Formula	System	Functional	Remark	Thermodynamic threshold (T = 0 K) [eV]
gas-phase ion-pair formation e⁻ + SiH2(tBu) → SiH(tBu)⁺ + H⁻ + e⁻	-	PBE0-D3(BJ)//ωB97X-D3(BJ)	not checked against measurements	9.93
gas-phase dissociative ionization e⁻ + SiF(NMe2) → Si(NMe2) + F⁺ + 2 e⁻	-	CCSD(T)//ωB97X-D3(BJ)	not checked against measurements	23.65
the gas-phase dissociative electron attachment e⁻ + TaOF3 → TaF3⁻ + O	-	ωB97M-V//ωB97X-D3(BJ)	not checked against measurements	7.08
the gas-phase dissociative electron attachment e⁻ + Mo(NtBu)Me2 → MoMe2 + NtBu⁻	-	r2SCAN-D4//ωB97X-D3(BJ)	not checked against measurements	4.05
the gas-phase dissociative ionization e⁻ + FeBr(CO)3 → Fe(CO)3⁺ + Br + 2 e⁻	-	B2GP-PLYP-D3(BJ)//ωB97X-D3(BJ)	not checked against measurements; a ground state's spin is unsure	10.40
gas-phase dissociative ionization e⁻ + Ag(CNMe) → Ag⁺ + CNMe + 2 e⁻	CNMe: methyl isocyanide	PBE0-D3(BJ)//ωB97X-D3(BJ)	not checked against measurements	7.95
the gas-phase dissociative ionization e⁻ + MoH(CO)5 → Mo(CO)5⁺ + H + 2 e⁻	-	B2GP-PLYP-D3(BJ)//ωB97X-D3(BJ)	not checked against measurements	9.78
gas-phase electron-impact dissociative ionization e + ZrH2F → ZrH2⁺ + F + 2e	-	B2GP-PLYP-D3(BJ)//ωB97X-D3(BJ)	not checked against measurements	13.90
neutral loss of NiPr2 on electron ionization of gaseous AlH2(NiPr2) (products: AlH2⁺ + NiPr2 + 2 e⁻)	-	B2GP-PLYP-D3(BJ)//ωB97X-D3(BJ)	not checked against measurements	11.06
gas-phase dissociative ionization e⁻ + AlMe(SiH3) → Al(SiH3)⁺ + CH3 + 2 e⁻	-	PBE0-D3(BJ)//ωB97X-D3(BJ)	not checked against measurements	9.48
gas-phase ion-pair formation e⁻ + SiCpCl3 → SiCl3⁻ + Cp⁺ + e⁻	-	r2SCAN-D4//ωB97X-D3(BJ)	not checked against measurements	8.40
process e⁻ + TiCl3(NC4H8) → TiCl3 + NC4H8⁻ (dissociative attachment, gas phase)	ligand: pyrrolidino	PBE0-D3(BJ)//ωB97X-D3(BJ)	not checked against measurements	2.57
gas-phase electron-impact dissociative ionization CS + e⁻ → S⁺ + C + 2e⁻	-	r2SCAN-D4//ωB97X-D3(BJ)	not checked against measurements	17.59
gas-phase dissociative ionization e⁻ + SeCl(NMe2) → Se(NMe2) + Cl⁺ + 2 e⁻	-	CCSD(T)//ωB97X-D3(BJ)	not checked against measurements	15.45
the gas-phase dissociative electron attachment e⁻ + Pt(CO)3 → Pt(CO)2⁻ + CO	-	B2GP-PLYP-D3(BJ)//ωB97X-D3(BJ)	not checked against measurements	0.11
neutral loss of OH on electron ionization of gaseous SiCl(OH)2 (products: SiCl(OH)⁺ + OH + 2 e⁻)	-	ωB97M-V//ωB97X-D3(BJ)	not checked against measurements	12.70
dissociative attachment process e + GeHFCl → F + GeHCl⁻ in the gas phase	-	r2SCAN-D4//ωB97X-D3(BJ)	not checked against measurements	2.59
gas-phase dissociative electron attachment e⁻ + ZrCl3(NEtMe) → ZrCl3 + NEtMe⁻	-	B2GP-PLYP-D3(BJ)//ωB97X-D3(BJ)	not checked against measurements	3.46
neutral loss of GeH3 on electron ionization of gaseous B(GeH3)Cl2 (products: BCl2⁺ + GeH3 + 2 e⁻)	-	CCSD(T)//ωB97X-D3(BJ)	not checked against measurements	10.83
the gas-phase dissociative electron attachment e⁻ + VCl3(SH) → VCl3 + SH⁻	-	r2SCAN-D4//ωB97X-D3(BJ)	not checked against measurements	0.42
GeF(OH)2 + F⁺ + 2e⁻ channel in the electron ionization of gas-phase GeF2(OH)2	-	B2GP-PLYP-D3(BJ)//ωB97X-D3(BJ)	not checked against measurements	22.78
gas-phase dissociative electron attachment e⁻ + SeCl(NHMe) → Se(NHMe) + Cl⁻	-	PBE0-D3(BJ)//ωB97X-D3(BJ)	not checked against measurements	-0.92
electron-attachment-induced CO loss from gas-phase Ru(CO)3(NH3) giving Ru(CO)2(NH3)⁻	-	PBE0-D3(BJ)//ωB97X-D3(BJ)	not checked against measurements	1.18
RhO2 + O⁺ + 2e⁻ channel in the electron ionization of gas-phase RhO3	-	CCSD(T)//ωB97X-D3(BJ)	not checked against measurements	16.26
gas-phase dissociative electron attachment e⁻ + Co(allyl)(CO) → Co(allyl)⁻ + CO	-	r2SCAN-D4//ωB97X-D3(BJ)	not checked against measurements; a ground state's spin is unsure	1.55
free-electron attachment to vapor-phase GaCl3(CO) releasing one chlorine atom and leaving GaCl2(CO)⁻ as a loosely bound adduct of its fragments	-	CCSD(T)//ωB97X-D3(BJ)	not checked against measurements	1.26
gas-phase dissociative electron attachment e⁻ + TaMeCl2 → TaCl2⁻ + CH3	-	PBE0-D3(BJ)//ωB97X-D3(BJ)	not checked against measurements; a ground state's spin is unsure	1.66
the gas-phase dissociative electron attachment e⁻ + In(NHMe)3 → In(NHMe)2 + NHMe⁻	-	PBE0-D3(BJ)//ωB97X-D3(BJ)	not checked against measurements	2.22
gas-phase dissociative ionization e⁻ + GaMe2(OCH2CF3) → GaMe(OCH2CF3)⁺ + CH3 + 2 e⁻	-	ωB97M-V//ωB97X-D3(BJ)	not checked against measurements	9.73
gas-phase dissociative ionization e⁻ + NtBu → (CH3)2CN⁺ (rearranged) + CH3 + 2 e⁻	parent molecule: tert-butylnitrene	ωB97M-V//ωB97X-D3(BJ)	not checked against measurements	6.96
reaction SnClI2(g) + e⁻ → SnClI(g) + I⁻(g)	-	CCSD(T)//ωB97X-D3(BJ)	not checked against measurements	-2.10
dissociative electron ionisation of isolated SnF(OH)3 (products: SnF(OH)2, OH⁺, 2 e⁻)	-	r2SCAN-D4//ωB97X-D3(BJ)	not checked against measurements	16.50